DFT results

Crystal & Symmetry & Case & Theory & Result \\
\hline
Ca2NiMoO6 & R3 & - & r²SCAN+U & volume 12 Å³ per atom \\
MoTeSe & Cm & - & r²SCAN+rVV10 & shear modulus 26 GPa; Young's modulus 66 GPa \\
orthorhombic HfSr₂S₄ & Pbam & - & a learned potential, quasi-harmonic to first order, on a structure that the potential relaxed and DFT didn't & thermal expansion along c at 300 K by a learned potential 12.9 10⁻⁶/K \\
triclinic NiCu₃O₅ & P-1 & - & r²SCAN+U & density 6.01 g/cm³; energy above competing phases 45 meV/atom \\
rhombohedral AuMoGeP₃ & R3m & - & r²SCAN+rVV10 & shear modulus 46 GPa; Young's modulus 122 GPa \\
monoclinic Hf₃O₄H₄ & P2₁/m & - & r2SCAN & formation energy -2.2 eV per atom \\
cubic BeCu₂ & Fd-3m & - & r2SCAN & net magnetic moment 0.0 μB per atom \\
CaAg3VO4 & P-1 & no spin & r²SCAN+U & volume 14 Å³ per atom \\
monoclinic MoPNSe₃ & Pm & - & r²SCAN+rVV10 & net magnetic moment 0.0 μB per atom \\
AgInSn2As4 & I-4 & - & r²SCAN+rVV10 & density 5.73 g/cm³; energy above competing phases 22 meV/atom; cohesive energy 3.24 eV/atom; states at Fermi level 0.00 per eV per atom \\
monoclinic RuMn₃TiP₄ & P2₁/m & - & r²SCAN+rVV10 & largest atomic moment 3.30 μB; magnetisation 0.00 T; size of the spin polarisation at Fermi level 0.00 %; lead of parallel spins over the best other order -61 meV per magnetic atom \\
monoclinic FeBi₂O₅ & P2₁ & - & r²SCAN+U & formation energy -1.3 eV per atom \\
triclinic V₃CrO₇ & P-1 & - & r²SCAN+U & formation energy -2.5 eV per atom \\
monoclinic PtLa₂Ge₂ & C2/m & - & r2SCAN & formation energy -1.1 eV per atom \\
inverse Heusler GaMnTi₂ & - & - & r2SCAN & shear modulus 66 GPa; Young's modulus 163 GPa \\
tetragonal InTlO₂ & I-42d & - & r2SCAN & volume 19 Å³ per atom \\
orthorhombic CdPt₄Th₅ & Pmmm & - & r2SCAN & net magnetic moment 0.0 μB per atom \\
tetragonal ordered Hg₀.₅Cd₀.₅SiP₂ & I-4 & (101)-oriented surface & r²SCAN+rVV10 & surface energy 0.9 J/m² \\
monoclinic Os₃Ru₅Ca₂Sr₂As₈ & P2 & - & r2SCAN & volume 19 Å³ per atom \\
Cs4SnTe4 & I-42m & - & a learned potential, at 300 K with vibrations, on a structure that the potential relaxed and DFT didn't & volume at 300 K with vibrations by a learned potential 49.76 Å³ per atom \\
Mo3Mn & P4/nmm & - & r2SCAN & shear modulus 104 GPa; Young's modulus 267 GPa \\
orthorhombic GaPd₇Mn₁₃ & Imm2 & - & r2SCAN & net magnetic moment 0.2 μB per atom \\
tetragonal Fe₁₂V₂Ta₃Y & I-4m2 & double counting: fixed, bands: r2scan, kelvin: 600 & r²SCAN+DMFT at 600 K with a fixed double counting, paramagnetic & paramagnet's gap by DMFT 0.0 eV; paramagnet's largest lasting local moment along one axis by DMFT 0.95 μB; largest instantaneous local moment along one axis by DMFT 2.07 μB \\
monoclinic Cr₄Cu₈Ge₃O₁₆ & P2/m & - & r²SCAN+U & gain of a spin spiral over the lowest collinear order 0.0 meV per magnetic atom; twist of the spin spiral 0 ° per nm; angle from collinear of the spiral's nearest spins that turn 0.00 °; share of a twist's cost that competing couplings take away 70 % \\